Computed values

We ran PBEsol on In₃GaP₂As₂ (Pm) and found that its mean distance from In to its 4 nearest neighbours is 2.583 Å and its mean distance from Ga to its 4 nearest neighbours is 2.435 Å.
We ran r2SCAN on Al₂InGa₃As₆ (Cm) and found that its mean distance from In to its 4 nearest neighbours is 2.591 Å and its mean distance from Al to its 4 nearest neighbours is 2.456 Å.
When InGaAl₂Se₆ (P1) is calculated with PBEsol, the mean distance from In to its 4 nearest neighbours is 2.603 Å.
We ran r2SCAN on In₈P₃As₂Sb₃ (Pm) and found that its mean distance from In to its 4 nearest neighbours is 2.689 Å.
When Y2Ga2AlInN6 (P1) is calculated with LDA, the mean distance from In to its 4 nearest neighbours is 2.130 Å.
We ran r2SCAN on In2PAs (Cm) and found that its mean distance from In to its 4 nearest neighbours is 2.601 Å.
When InAlO₃ (Cm) is calculated with PBE, the mean distance from In to its 4 nearest neighbours is 2.105 Å.
When Al3InP2Sb2 (Cm) is calculated with PBE, the mean distance from In to its 4 nearest neighbours is 2.648 Å and the mean distance from Al to its 4 nearest neighbours is 2.568 Å.
We ran PBEsol on Al₅InGa₂N₈ (Cm) and found that its mean distance from In to its 4 nearest neighbours is 2.096 Å and its mean distance from Al to its 4 nearest neighbours is 1.905 Å.
When Al₂InP₂As (Cm) is calculated with PBE, the mean distance from In to its 4 nearest neighbours is 2.573 Å and the mean distance from Al to its 4 nearest neighbours is 2.435 Å.
We ran PBEsol on Ga₆AlInP₆As₂ (P1) and found that its mean distance from In to its 4 nearest neighbours is 2.511 Å.
We ran PBE on ScInAlN₃ (Cc) and found that its mean distance from In to its 4 nearest neighbours is 2.191 Å.
When Ga4Sc2AlInO12 (P1) is calculated with PBEsol, the mean distance from In to its 4 nearest neighbours is 2.135 Å.
We ran PBE on Al₂InGa₂P₃As₂ (Cm) and found that its mean distance from In to its 4 nearest neighbours is 2.590 Å and its mean distance from Al to its 4 nearest neighbours is 2.434 Å.
When AlIn₂GaPAs₃ (Pm) is calculated with PBEsol, the mean distance from In to its 4 nearest neighbours is 2.588 Å and the mean distance from Al to its 4 nearest neighbours is 2.457 Å.
We ran PBEsol on Al₅InGa₂P₂As₆ (Pm) and found that its mean distance from In to its 4 nearest neighbours is 2.583 Å and its mean distance from Al to its 4 nearest neighbours is 2.435 Å.
When InPN₂O (Cm) is calculated with PBEsol, the mean distance from In to its 4 nearest neighbours is 2.082 Å.
We ran PBE on InAl₂BP₄ (Pm) and found that its mean distance from In to its 4 nearest neighbours is 2.511 Å.
We ran PBE on AlIn₃P₂As₂ (Pm) and found that its mean distance from In to its 4 nearest neighbours is 2.614 Å and its mean distance from Al to its 4 nearest neighbours is 2.482 Å.
When In₅As₃Sb₂ (Cm) is calculated with PBE, the mean distance from In to its 4 nearest neighbours is 2.759 Å.
We ran PBEsol on In₂GaAlP₄ (Pm) and found that its mean distance from In to its 4 nearest neighbours is 2.509 Å and its mean distance from Ga to its 4 nearest neighbours is 2.403 Å.
When In₅Ga₃P₄Sb₄ (Pm) is calculated with PBEsol, the mean distance from In to its 4 nearest neighbours is 2.655 Å and the mean distance from Ga to its 4 nearest neighbours is 2.570 Å.
We ran PBE on Al₂InGaP₃As (Cm) and found that its mean distance from In to its 4 nearest neighbours is 2.560 Å and its mean distance from Al to its 4 nearest neighbours is 2.423 Å.
We ran PBEsol on Al₃InGaAs₅ (Pm) and found that its mean distance from In to its 4 nearest neighbours is 2.598 Å and its mean distance from Al to its 4 nearest neighbours is 2.465 Å.
When InGa₂AlP₃Sb (Pm) is calculated with PBEsol, the mean distance from In to its 4 nearest neighbours is 2.593 Å and the mean distance from Ga to its 4 nearest neighbours is 2.465 Å.
We ran PBE on In₃GaN₄ (Pm) and found that its mean distance from In to its 4 nearest neighbours is 2.175 Å.
When In₃Al₄PAs₆ (Cm) is calculated with PBE, the mean distance from In to its 4 nearest neighbours is 2.633 Å.